Computed values

Formula & System & Method & Remark & Result \\
\hline
OH adsorbed on chlorinated α-Al2O3(0001), with 5.1 terminal Cl and 5.1 bridging OH per nm² & molecularly adsorbed at 0.73 per nm² & RPBE-D3//r2SCAN+rVV10 & not checked against measurements & binding energy to the surface (negative if bound) -1.23 eV \\
Ru(cymene)(chd) adsorbed on Ru(10-15) precovered with 5.9 NH per nm² & 1.69 nm² cell, chd: 1,3-cyclohexadiene, cymene: p-cymene & rev-vdW-DF2 & this method missed its lab check on clean surfaces; the layer rearranges into a higher form than its reference, and a lower one may exist; an adsorbate's ring lies on the surface, and has nearly left its metal; an adsorbed state may be short-lived; the search may have missed a lower arrangement of the layer & ΔE$_{ads}$ (negative for stable adsorption) -2.36 eV; change in adsorption energy relative to the clean surface (positive = weaker binding) 3.31 eV \\
hexafluorobutadiene adsorbed on bare GaAs(110) & molecularly adsorbed at 0.74 per nm² & rev-vdW-DF2//r2SCAN+rVV10 & the same calculation in r2SCAN+rVV10 missed its lab check & binding energy to the surface (negative if bound) -0.86 eV \\
AlH(CH$_{3}$)$_{2}$ adsorbed on the Al-terminated Ni$_{2}$Al$_{3}$(10-11) surface & - & optB88-vdW//rev-vdW-DF2 & the same calculation in rev-vdW-DF2 missed its lab check & ΔE$_{ads}$ (negative for stable adsorption) -1.90 eV; E$_{f}$ [reference phases: Al(s), CH$_{4}$(g), H$_{2}$(g)] -0.29 eV \\
OH on an otherwise clean Nb(110) surface & molecularly adsorbed at 0.81 per nm² & vdW-DF2 & the same calculation in r2SCAN+rVV10 missed its lab check & binding energy to the surface (negative if bound) -4.73 eV \\
SiI$_{3}$OCH$_{3}$ on NbSi$_{2}$(10-12) with Si termination and an O precoverage of 11.7 per nm² & in-plane cell area 1.53 nm² & rev-vdW-DF2 & this method missed its lab check on clean surfaces; the surface itself rearranges; the layer has a lower arrangement that the search missed; may include a further rebuilding of the surface & ΔE$_{ads}$ (negative for stable adsorption) -0.81 eV \\
Al(CH3CH(CH2)CH3)3 adsorbed on Al/Ni-terminated NiAl(110) precovered with 6.1 Cl per nm² & in-plane cell area 1.64 nm² & rev-vdW-DF2 & this method missed its lab check on clean surfaces; the layer rearranges into a higher form than its reference, and a lower one may exist; an adsorbed state may be short-lived; it may split as it lands; the search may have missed a lower arrangement of the layer & ΔE$_{ads}$ (negative for stable adsorption) -1.00 eV \\
H$_{2}$ on N-precovered Ir(111) (5.8 N/nm²) & in-plane cell area 1.03 nm² & optB88-vdW//rev-vdW-DF2 & the same calculation in rev-vdW-DF2 missed its lab check on clean surfaces; a stray imaginary mode, so a lower structure may lie near & ΔE$_{ads}$ (negative for stable adsorption) -0.09 eV; change in adsorption energy relative to the clean surface (positive = weaker binding) -0.03 eV \\
HBr adsorbed on bare 4H-SiC(11-20) & molecularly adsorbed at 0.93 per nm² & r2SCAN+rVV10 & this method missed its lab check; at best metastable, as a reacted form is lower in r2SCAN+rVV10 & binding energy to the surface (negative if bound) -0.61 eV \\
N$_{2}$* on PF$_{3}$-precovered Mo(110), 3.6 PF$_{3}$ nm⁻² & in-plane cell area 1.12 nm² & optB88-vdW//rev-vdW-DF2 & the same calculation in rev-vdW-DF2 missed its lab check on clean surfaces & ΔE$_{ads}$ (negative for stable adsorption) -1.45 eV; change in adsorption energy relative to the clean surface (positive = weaker binding) 0.05 eV \\
HCl adsorbed on Si-terminated IrSi(011) (axes b < a < c) precovered with 5.1 OH per nm² & in-plane cell area 1.57 nm² & optB88-vdW//rev-vdW-DF2 & the same calculation in rev-vdW-DF2 missed its lab check on clean surfaces & ΔE$_{ads}$ (negative for stable adsorption) -0.49 eV; change in adsorption energy relative to the clean surface (positive = weaker binding) -0.12 eV \\
SiH2I2 adsorbed on Si-terminated NiSi2(111) precovered with 1.7 PF3 per nm² & 1.15 nm² cell & optB88-vdW//rev-vdW-DF2 & the same calculation in rev-vdW-DF2 missed its lab check on clean surfaces; an adsorbed state may be short-lived & ΔE$_{ads}$ (negative for stable adsorption) -0.75 eV; change in adsorption energy relative to the clean surface (positive = weaker binding) -0.10 eV \\
MoF$_{5}$ adsorbed on the Si-terminated Mo$_{3}$Si(110) surface precovered with 8.9 Si atoms/nm² & in-plane cell area 1.35 nm² & r2SCAN+rVV10//rev-vdW-DF2 & the same calculation in rev-vdW-DF2 missed its lab check on clean surfaces & ΔE$_{ads}$ (negative for stable adsorption) -2.41 eV \\
HF_ad on the Si termination of tetragonal WSi$_{2}$(112) already bearing F adatoms at an areal density of 14.5 nm⁻² & in-plane cell area 1.24 nm² & r2SCAN+rVV10//rev-vdW-DF2 & the same calculation in rev-vdW-DF2 missed its lab check on clean surfaces; the surface itself rearranges; the layer rearranges into a lower form than its reference; the layer has a lower arrangement that the search missed; may include a further rebuilding of the surface & ΔE$_{ads}$ (negative for stable adsorption) -0.38 eV; change in adsorption energy relative to the clean surface (positive = weaker binding) -0.07 eV \\
TiCpCl3 adsorbed on Si-terminated C54-TiSi2(111) precovered with 5.1 I per nm² & in-plane cell area 1.36 nm² & rev-vdW-DF2 & this method missed its lab check on clean surfaces & ΔE$_{ads}$ (negative for stable adsorption) -0.58 eV; change in adsorption energy relative to the clean surface (positive = weaker binding) 0.01 eV \\
Mo(N(CH3)2)4 adsorbed on Si-terminated tetragonal MoSi2(112) precovered with 1.2 N(CH3)2 per nm² & in-plane cell area 1.65 nm² & rev-vdW-DF2 & this method missed its lab check on clean surfaces & ΔE$_{ads}$ (negative for stable adsorption) -3.20 eV \\
SiH$_{4}$ adsorbed on Si-terminated CoSi$_{2}$(111) precovered with 0.7 iPr-dad per nm² & 1.49 nm² cell, iPr-dad: 1,4-diisopropyl-1,4-diazabutadiene & rev-vdW-DF2 & this method missed its lab check on clean surfaces & ΔE$_{ads}$ (negative for stable adsorption) -0.27 eV \\
NH$_{2}$ on fluorinated MgO(111) exposing 13.1 bridging F per 100 Å² & molecularly adsorbed at 1.09 per nm² & HSE06-D3//r2SCAN+rVV10 & not checked against measurements & binding energy to the surface (negative if bound) -0.14 eV \\
Rh(hfac)(CO)2 adsorbed on Rh(211) precovered with 10.1 H per nm² & 1.78 nm² cell, hfac: hexafluoroacetylacetonate & rev-vdW-DF2 & this method missed its lab check on clean surfaces & ΔE$_{ads}$ (negative for stable adsorption) -2.95 eV \\
AlH3(N(CH3)3) adsorbed on Al/Co-terminated CoAl(110) precovered with 17.6 Co per nm² & in-plane cell area 0.91 nm² & optB88-vdW//rev-vdW-DF2 & the same calculation in rev-vdW-DF2 missed its lab check on clean surfaces; an adsorbed state may be short-lived; it may split as it lands & ΔE$_{ads}$ (negative for stable adsorption) -2.87 eV; change in adsorption energy relative to the clean surface (positive = weaker binding) 0.43 eV \\
clean beta-phase Si$_{3}$N$_{4}$(0001) substrate after Cl$_{2}$ adsorption & molecularly adsorbed at 0.67 per nm² & HSE06-D3//r2SCAN+rVV10 & not checked against measurements; the surface is metastable, as it has a lower form; at best metastable, as a reacted form is lower in r2SCAN+rVV10 & binding energy to the surface (negative if bound) -1.11 eV \\
HBr surface species on ScSi(010) with Sc and Si in the topmost layer (axis lengths c < a < b) & - & optB88-vdW//rev-vdW-DF2 & the same calculation in rev-vdW-DF2 missed its lab check; some starts fell apart, so it may be short-lived & ΔE$_{ads}$ (negative for stable adsorption) -0.51 eV \\
MoO2Cl2 adsorbed on bare zinc-blende ZnS(110) & coverage 0.82 per nm², intact & r2SCAN+rVV10 & this method missed its lab check & binding energy to the surface (negative if bound) -1.20 eV \\
BCl$_{3}$ on hydroxylated monoclinic ZrO$_{2}$(001) with 7.5 bridging OH per nm² & molecularly adsorbed at 0.93 per nm² & rev-vdW-DF2//r2SCAN+rVV10 & not checked against measurements & binding energy to the surface (negative if bound) -1.74 eV \\